Computed values

With r²SCAN, we obtain for a neutral Al-on-Sc antisite defect (site 3 of 3) in monoclinic Sc₃InAl₂N₆ (Cm) (36-atom host supercell, chemical potentials taken from the elemental phases) a formation energy E_f of 1.99 eV.
Calculations on a two-dimensional structure of triclinic NiCO₅ (P1) (2 layers thick) with r2SCAN+rVV10 (remark: doubtful: the run may have ended in a false, metastable or unconverged electronic or spin state) yield a largest on-site spin moment of 1.474 Bohr magnetons.
With r²SCAN, we obtain for Mg4Hf4Sb3As (Amm2) a density of electronic states g(E) within roughly 0.4 eV on either side of the Fermi level of 0.414 states/eV per atom, a Voigt–Reuss–Hill shear modulus of 42.72 GPa, a Young's modulus (Voigt–Reuss–Hill average) of 108.2 GPa, a ΔE_mix vs. I4/mmm MgHfSb and I4/mmm MgHfAs of 13.78 meV atom⁻¹, a Poisson's ratio ν_H in the Hill approximation of 0.267 and a v_L (polycrystal) of 4.157 km s⁻¹.
Calculations on Ir substituting for Co in Co2B (I4/mcm) (1 in 16) with r²SCAN yield a density of electronic states g(E) within roughly 0.4 eV on either side of the Fermi level of 0.698 states/eV per atom, a spin polarization near the Fermi level of -55.97 %, a total spin moment per cell of 20.44 Bohr magnetons and a largest on-site spin moment of 1.510 Bohr magnetons.
Calculations on a sheet of In2TeS (R3m) (3 layers) with TASK (remark: doubtful) yield a VBM depth below vacuum of 5.98 eV.
Calculations on the (112̄0) face of trigonal BaLaAl₂Ge₂ (P3̄m1) (film thickness 4.3 Å) with HSE yield a calculated band gap E_g of 0.00 eV.
With GGA-PBEsol, we obtain for the (100) surface of Mn2CoNi (I-4m2) (7.0 Å film) (remark: doubtful) a surface energy σ of 3.15 J/m².
Calculations on vanadium incorporated on the Pd sublattice in L12 PdCu₃ (Pm3̄m) (1/8 substitution) with AM05 (remark: doubtful: it includes the strain energy of another functional's geometry) yield a substitution energy E_sub of 1.52 eV.
With vdW-DF, we obtain for orthorhombic ZrTi₂VN₄ (F222) a density of electronic states g(E) within roughly 0.4 eV on either side of the Fermi level of 0.474 states/eV per atom and a largest on-site spin moment of 1.588 Bohr magnetons.
With HSE, we obtain for a neutral vacant Pd site in tetragonal Fe₂RhPd (P4/mmm) (32-atom host supercell, chemical potentials taken from the elemental phases) (remark: doubtful: it includes the strain energy of another functional's geometry) a formation energy E_f of 2.21 eV.
Calculations on rhombohedral In₆AlP₇ (R3m) with vdW-DF-C09 yield a calculated widest DOS gap near the Fermi level E_F of 0.874 eV and a calculated highest occupied to lowest unoccupied eigenvalue gap of 0.874 eV.
With r2SCAN+rVV10, we obtain for the (100) surface of MgNiSi (P4/nmm) (5.8 Å film) a surface energy σ of 1.49 J/m².
Calculations on rhombohedral Rb₅CuBiSb (R3m) with AM05 yield a calculated band gap E_g of 0.39 eV.
Calculations on Si incorporated on the Ga sublattice (site 3 of 3) in monoclinic Ga₃Al₅P₅As₃ (Cm) (1/6 substitution) with r2SCAN+SOC yield a calculated widest DOS gap near the Fermi level E_F of 1.540 eV and a calculated highest occupied to lowest unoccupied eigenvalue gap of 0.000 eV.
Calculations on tetragonal PdTeI (P4₂/mmc) with optB86b-vdW yield a density of electronic states g(E) within roughly 0.4 eV on either side of the Fermi level of 0.519 states/eV per atom.
In the lab, CrO2 (P42/mnm) shows a saturation moment per atom of 0.67 μB (approximate). Calculations on rutile chromium dioxide with MS2 yield a net magnetic moment μ of 0.67 μB per atom.
With r²SCAN, we obtain for the (010) surface of La2PtGa (P21/m) (10.8 Å film) a surface energy σ of 0.94 J/m².
Calculations on the (101̄0) face of hexagonal BaIr (P6₃/mmc) (film thickness 11.3 Å) with GGA-PBEsol yield a density of electronic states g(E) within roughly 0.2 eV on either side of the Fermi level of 1.129 states/eV per atom.
With MACE-MPA-0 (machine-learned potential), we obtain for a neutral Ba vacancy in Ba2CaMg3 (P4/mmm) (24-atom cell, from the pure elements) a formation energy E_f of 1.35 eV.
Calculations on a neutral V vacancy in VSbO5 (C2/c) (28-atom cell) with r2SCAN+D3(BJ)-ATM yield a calculated widest DOS gap near the Fermi level E_F of 1.546 eV and a calculated highest occupied to lowest unoccupied eigenvalue gap of 1.546 eV.
Calculations on cubic V₆TeSe (Pm3̄) with WC yield a bulk modulus K of 186 GPa.
With SCAN+rVV10, we obtain for the (100) face of orthorhombic In₂Te (Cmcm) (film thickness 4.3 Å) a work function of 4.53 eV.
Calculations on neutral interstitial S in monoclinic TiSn₃S₄Se₄ (Pm) (24-atom supercell) with r2SCAN+D3(BJ) yield a maximum host-atom displacement Δr_max of 0.926 Å.
With r²SCAN, we obtain for monoclinic Hf₂Bi₃Sb₃ (Cm) a mass density of 10.59 g cm⁻³, a nearest-neighbor distance averaged over all atoms of 2.997 Å, a cell length a of 10.63 Å, a lattice parameter b of 4.060 Å, a c-axis lattice parameter of 9.807 Å and a cell angle beta (conventional cell) of 90.37 degrees.